At the r²SCAN level, the •Si≡N3 defect near the interface of Si3N4 on polar-face Al0.25Ga0.75N (1.0 Å into the amorphous Si3N4 from interface 2, the N face, (000-1), of Al0.25Ga0.75N against Si3N4, total charge +1, reaction: Si-H + H on an anion → bare Si + H2) (remark: one path at one site in one model; not checked against measurements) shows a ΔE‡ (forward) of 1.84 eV.

According to PBEsol on rescaled r2SCAN geometries, Br migration by the interstitial mechanism in Rh (Fm-3m) (remark: not checked against measurements; the small cell strains the interstitial, raising its energy; the small cell strains the saddle, raising its energy) has a migration barrier for 3D diffusion without ZPE correction of 1.43 eV and an E_m for 3D diffusion (incl. r2SCAN ZPE) of 1.42 eV.

According to HSE06 on r2SCAN geometries, P63mc ZnO containing 1.2×10²¹ cm⁻³ of Zr_Zn substitutional defects (2.78% of Zn sites) (without spin-orbit coupling, periodic arrangement of neutral dopant atoms, undoped bulk r2SCAN cell dimensions) (remark: this method missed its lab check) has a calculated shift in bandgap energy from the undoped to the doped crystal (host-like band edges) of -0.230 eV.

According to r2SCAN + defect scattering theory, a vacancy on the Pd sublattice in PdAl intermetallic (P2_13) (remark: not checked against measurements) has a dρ_0/dc (c → 0) of 12.9 μΩ cm per at.%.

At the transition-state theory on r2SCAN+rVV10 level, the reaction Si2H5* → SiH* + SiH4(g) (elimination from an adsorbed fragment; the group's SiH3 leaves with one of its own H atoms) at the two atoms of one dimer (Ge-Si2H5 and Ge-H) on otherwise H-terminated Ge(001)-(2×1) (2.56 nm² supercell) (remark: not checked against measurements; the products lie above the transition state) shows a log10 k_IS→TS (k in s⁻¹, IS = start of the path) at 300 °C of -2.8, a log10 k_IS→TS (k in s⁻¹, IS = start of the path) at 400 °C of -0.4 and a log10 k_IS→TS (k in s⁻¹, IS = start of the path) at 500 °C of 1.4.

At the PBE0-D3(BJ)//ωB97X-D3(BJ) level, the gas-phase proton-transfer reaction MoCl5 + H2O2 → Mo(OOH)Cl4 + HCl (remark: the same calculation in ωB97M-V missed its lab check on transition metals' reaction enthalpies) shows a ΔH_rxn at 298 K of -20.5 kJ mol⁻¹.

At the transition-state theory on rev-vdW-DF2//r2SCAN+rVV10 level, the etch step (*Ge)2(*GeH)Si(OH) + HBr(g) → (*Ge)2(*GeH)SiBr + H2O(g) (HBr replacing OH) on Si0.5Ge0.5(100), with OH on each dimer's Si and H on its Ge, on alternate sides of the row (at the Si that starts bonded to O at 1.66, Ge at 2.39, Ge at 2.39 and Ge at 2.46 Å, whose 1.66 Å bond breaks, 1.22 nm² cell) (remark: r2SCAN+rVV10 missed its lab check on barriers; one random arrangement of the alloy) shows a log₁₀[r(1 Torr, 25 °C)/s⁻¹] for reaction from the gas phase (r per free site) of -2.0, a log₁₀[r(1 Torr, 250 °C)/s⁻¹] for reaction from the gas phase (r per free site) of -0.3, a log₁₀[r(1 Torr, 600 °C)/s⁻¹] for reaction from the gas phase (r per free site) of 0.7, a log10(k/s⁻¹) for barrier crossing from the adsorbed state at 25 °C of 1.4, a log10(k/s⁻¹) for barrier crossing from the adsorbed state at 250 °C of 6.1 and a log10(k/s⁻¹) for barrier crossing from the adsorbed state at 600 °C of 8.5.

At the r²SCAN level, an O atom (bonded to 1 In, 2 Ga and 1 Zn; 3.42 Å from the defect) at interstitial H (charge +1; as a hydroxyl; nearest metals Ga at 2.2 Å, Ga at 2.5 Å, Ga at 2.7 Å, In at 2.8 Å and Ga at 3.3 Å) in amorphous InGaZnO_x (In/Ga/Zn molar ratio 2/2/1) (remark: not checked against measurements; a learned potential made the glass; without the cell's charged background, about 0.2 eV higher per unit of positive charge; with the core hole its sign may differ) shows a ΔE_B(O 1s, initial state) with respect to the pristine-film O average of -0.08 eV and an initial-state ΔBE(O 1s) vs. the same atom without the defect of 0.01 eV.

At the harmonic transition-state theory on RPBE//rev-vdW-DF2 level, SiH2N(CH3)2* → SiHN(CH3)2* + H* on C49 TiSi2(021) (Si-terminated, a < c < b setting) shows a log10 of the forward rate constant in s⁻¹ at 200 °C of 11.6, a log10 of the forward rate constant in s⁻¹ at 300 °C of 11.9, a log10 of the forward rate constant in s⁻¹ at 400 °C of 12.1 and a log10(k_rev/s⁻¹) at 300 °C, per site at unit coverages of 6.4.

According to r2SCAN with HSE06 band edges, a Sb substitutional on Sc in ordered Sc0.125Al0.875N (Cm) (alloy with an ordered atomic arrangement) (remark: a charge may not be stable) has a zero-phonon line for hole capture in charge state +1 of 3.42 eV, a reorganisation energy λ for hole capture by a centre of charge +1 of 1.03 eV, a mean phonon energy ħω for hole capture at q = +1 of 74 meV, a HR factor S, lower limit (h⁺ capture, charge state +1) of 13.9, a classical NMP hole-capture barrier (initial charge state +1) of 1.40 eV and an emission FWHM at 300 K for hole capture in charge state +1 of 0.69 eV.

At the r2SCAN+rVV10 level, the reaction O(surface) + 1/2 S2(g) → S(surface) + 1/2 O2(g) on initially bare bixbyite In2O3(111), after replacing 6.8 O per nm² by S (1.78 nm² supercell) (remark: not checked against measurements) shows a mean energy of reaction for building up this coverage from zero of 0.85 eV.

According to PBE0-D3(BJ)//ωB97X-D3(BJ), AsFCl⁻ formation by electron attachment to gas-phase AsFCl2 with loss of a neutral chlorine atom (remark: not checked against measurements) has an E_th (thermochemical, 0 K) of 1.93 eV.